Formula  Symmetry  System  Functional  Remark  Result
tetragonal Ge2LaPd2  I4/mmm  (100) surface, t_film = 8.8 Å  PBE  -  average nearest-neighbour interatomic distance 2.637 angstrom; z_max − z_min of the slab's atomic positions 6.985 angstrom; shortest interatomic distance d_min 2.499 angstrom
tetragonal Ba2S3  I4_1md  (110) surface, t_film = 4.2 Å  r2SCAN  -  average nearest-neighbour interatomic distance 2.616 angstrom; z_max − z_min of the slab's atomic positions 2.055 angstrom; shortest interatomic distance d_min 2.110 angstrom
orthorhombic ordered K0.5Li0.5AuS  Amm2  (010) surface, t_film = 5.9 Å  PBE  doubtful: the cells may differ in a second way, such as a distortion that only some of them made, so their differences needn't come from the stated change  average nearest-neighbour interatomic distance 2.469 angstrom; z_max − z_min of the slab's atomic positions 3.594 angstrom; shortest interatomic distance d_min 2.328 angstrom
monoclinic CuP2 (copper diphosphide)  P2_1/c  (001) surface, t_film = 13.9 Å  PBE  -  average nearest-neighbour interatomic distance 2.230 angstrom; z_max − z_min of the slab's atomic positions 12.85 angstrom; shortest interatomic distance d_min 2.165 angstrom
monoclinic Ge2Mo3Si4  C2/m  (001) surface, t_film = 18.6 Å  PBE  -  average nearest-neighbour interatomic distance 2.590 angstrom; z_max − z_min of the slab's atomic positions 16.82 angstrom; shortest interatomic distance d_min 2.509 angstrom
Sc2CO  P-6m2  (11-20) surface, 3.8 Å film  PBEsol  -  average nearest-neighbour interatomic distance 2.087 angstrom; z_max − z_min of the slab's atomic positions 1.898 angstrom; shortest interatomic distance d_min 2.063 angstrom
tetragonal Ga2MgSc2  P4/mbm  (100) surface, t_film = 7.2 Å  PBEsol  -  average nearest-neighbour interatomic distance 2.763 angstrom; z_max − z_min of the slab's atomic positions 5.930 angstrom; shortest interatomic distance d_min 2.713 angstrom
monoclinic ordered NbAs0.5P0.5  Pc  (010) surface, t_film = 9.6 Å  PBEsol  -  average nearest-neighbour interatomic distance 2.495 angstrom; z_max − z_min of the slab's atomic positions 8.694 angstrom; shortest interatomic distance d_min 2.384 angstrom
tetragonal strontium hafnate  I4/mcm  (100) surface, t_film = 11.4 Å  PBEsol  -  average nearest-neighbour interatomic distance 2.105 angstrom; z_max − z_min of the slab's atomic positions 10.46 angstrom; shortest interatomic distance d_min 1.919 angstrom
rock-salt RbBr  Fm-3m  (110) surface, 14.5 Å film  PBEsol  -  average nearest-neighbour interatomic distance 3.359 angstrom; z_max − z_min of the slab's atomic positions 12.01 angstrom; shortest interatomic distance d_min 3.323 angstrom
Bi2SbAsSe3Te3  -  sheet  PBEsol  -  average nearest-neighbour interatomic distance 2.816 angstrom; thickness d from the bottommost to the topmost atom 7.298 angstrom; unit-cell edge length a 4.105 angstrom; lattice parameter b 7.133 angstrom; average distance d_avg from Sb to the 6 nearest atoms 2.965 angstrom; average distance d_avg from As to the 6 nearest atoms 2.822 angstrom
rhombohedral Ba2ClP  R-3m  (11-20) surface, t_film = 4.6 Å  LDA  -  average nearest-neighbour interatomic distance 2.935 angstrom; z_max − z_min of the slab's atomic positions 2.026 angstrom; shortest interatomic distance d_min 2.918 angstrom